First-principles data

reaction SiH3N(CH3)2* → N(CH3)2* + SiH3* on Si-terminated C54-TiSi2(111) precovered with 3.7 N(CH3)2 per nm², 1.36 nm² cell / RPBE//rev-vdW-DF2 (remark: the layer rearranges into a higher form than its reference, and a lower one may exist; the barrier may be far too high, as the top wasn't joined to the reactant; no saddle, as the path falls straight to the products) / energy of the highest point on the proposed path relative to the gas-phase reactant: 2.15 eV
MgO [Fm-3m], N on O's site next to Na on Mg's site, charge +4, Cs symmetry, local vibrational mode: the 3rd highest of 3 / HSE06 at r²SCAN's lattice (remark: its lab check passed, but had no case like this) / ω_harm: 872 cm-1
non-crystalline In-Ga oxide of metal composition In:Ga = 1:1, In atom (bonded to 5 O; 3.90 Å from the defect) at an O vacancy with one H 2.6 Å away (charge -1; as H on metal; the missing O was bonded to 2 In and 1 Ga; the metals nearest to the vacant site are Ga at 1.6 Å, In at 1.9 Å, In at 2.0 Å, Ga at 3.6 Å and In at 3.7 Å) / r2SCAN (remark: not checked against measurements; a learned potential made the glass; metals trap two of the electrons, and in HSE06 such forms are almost never as stable as charge +1; without the cell's charged background, about 0.2 eV higher per unit of positive charge; with the core hole its sign may differ) / initial-state indium 1s core-electron binding energy minus its mean value in the film without defects: 0.11 eV / initial-state indium 1s core-electron binding energy minus that of the same atom without the defect: -0.05 eV
H loss from cyclo[CH2CH2CH2CH2CH2CH2CH2CH]* to the surface, giving cyclo[CH2CH2CH2CH2CH2CH2CHCH]* + H*, on Ir(100) / harmonic transition-state theory on r²SCAN+rVV10//rev-vdW-DF2 (remark: the same calculation in rev-vdW-DF2 missed its lab check on barriers) / decadic logarithm of the forward rate coefficient in s⁻¹ at 200 °C: 12.5 / decadic logarithm of the forward rate coefficient in s⁻¹ at 300 °C: 12.5 / decadic logarithm of the forward rate coefficient in s⁻¹ at 400 °C: 12.6 / lg(k_rev/s⁻¹) at 300 °C, site-normalised, unit coverages: 4.2
gaseous SeH(SMe), name: hydrido(methanethiolato)selenium / binary-encounter-Bethe (BEB) theory on G0W0 levels//ωB97X-D3(BJ) (remark: not checked against measurements) / k_ion (Maxwellian electrons, kBT = 2 eV): 5.6e-16 m³/s / k_ion (Maxwellian electrons, kBT = 3 eV): 3.9e-15 m³/s / k_ion (Maxwellian electrons, kBT = 5 eV): 2.2e-14 m³/s / k_ion (Maxwellian electrons, kBT = 10 eV): 9.9e-14 m³/s
Ge(111), with one Br on each top Ge atom, etch step (*Ge)3GeBr + H(g) → (*Ge)2GeHBr + *Ge• (H• breaking the Ge-Ge back bond), 1.25 nm² cell / r²SCAN+rVV10 (remark: the saddle may be that of another motion) / zero-point vibrational energy (ZPVE) correction to the barrier height from the adsorbed state: 0.02 eV / zero-point vibrational energy (ZPVE) contribution to the transition state energy relative to isolated reactants: 0.05 eV
Cu substituting for Sc at the coincidence interface of Al3Sc(111) with Ta-terminated WC-type TaN(0001), one solute atom per 0.87 nm², matched at 1:4 surface cells, rotated by 0°, TaN strained by -1.6% and -1.6% / r2SCAN (remark: this method missed its lab check; an idealized interface, with no sites tried inside the TaN; the host has moments that may be an artifact; the conductor would break within itself first) / change in Griffith work of interfacial separation per solute atom (Rice-Wang, negative if embrittling), solute on the Al3Sc fracture surface: 0.08 eV / change in interfacial work of separation ΔW_sep per area, solute on the Al3Sc side after fracture: 0.01 J/m²
monoclinic HfO2(-111), hydroxylated with 2.3 nm⁻² terminal OH, 2.3 nm⁻² bridging OH and 2.3 nm⁻² H2O, reaction O-H* + SiH(NMe2)3 → O-SiH(NMe2)2* + HNMe2 (first ligand exchange), 1.31 nm² cell / r²SCAN+rVV10 / ZPE(TS) − ZPE(adsorbed state): 0.10 eV / zero-point vibrational energy (ZPVE) correction to the TS energy, relative to the separated reactants: 0.09 eV / ZPE correction to the adsorption energy of the unreacted adsorbed state: -0.01 eV / ZPE(separated products) − ZPE(separated reactants): -0.01 eV
surface reaction Al(C2H5)Cl* → Al(C2H5)* + Cl* over θ-CuAl2(101) (Al/Cu termination) / harmonic transition-state theory on optB88-vdW//rev-vdW-DF2 (remark: the same calculation in rev-vdW-DF2 missed its lab check on barriers; the surface itself rearranges) / decadic logarithm of the forward rate coefficient in s⁻¹ at 200 °C: 8.8 / decadic logarithm of the forward rate coefficient in s⁻¹ at 300 °C: 9.4 / decadic logarithm of the forward rate coefficient in s⁻¹ at 400 °C: 9.8 / lg(k_rev/s⁻¹) at 300 °C, site-normalised, unit coverages: 10.0
3C-GaP, Cr_Ga defect, in its lowest form at each charge / HSE06 (remark: not checked against measurements) / formation enthalpy change ΔHf of the defect (q = +1, EF = E_VBM) at -1.5% hydrostatic volumetric strain: 1 meV / formation enthalpy change ΔHf of the defect (q = +1, EF = E_VBM) at +1.5% hydrostatic volumetric strain: -2 meV / change in defect formation energy at -2% biaxial strain in the (001) plane, most favorable orientation, charge state +1, Fermi level at the VBM: 67 meV / change in defect formation energy at +2% biaxial strain in the (001) plane, most favorable orientation, charge state +1, Fermi level at the VBM: 121 meV / strain-induced shift in formation energy for the lowest-energy defect orientation, uniaxial stress along [110], -1% strain, q = +1, EF = E_VBM: 59 meV / strain-induced shift in formation energy for the lowest-energy defect orientation, uniaxial stress along [110], +1% strain, q = +1, EF = E_VBM: 31 meV
Mg at the Σ19 (331) symmetric tilt boundary about the [1-10] axis in fcc Al, one solute atom per 0.87 nm² / r2SCAN (remark: only its sign was checked against measurements) / Rice-Wang change in work of separation per solute atom, solute at its most stable site on either fracture surface (negative if embrittling): -0.26 eV / change in work of separation per unit area (solute at its most stable site on either fracture surface): -0.05 J/m²
monoclinic ZrO2 [P21/c], F on O's site next to Nb on Zr's site, charge 0, spin 1, on the O site with 3 Zr at a mean 2.09 Å, about C1 symmetry, nucleus: O with 3 Zr at 2.14 to 2.24 Å and 1 Nb at 2.18 Å, 2.18 Å from the atom with the most spin / r²SCAN on HSE06 geometries / ¹⁷O nuclear quadrupole coupling e²Qq/h: -1.44 MHz / integrated spin magnetization in the atom's Voronoi volume: 0.057 electrons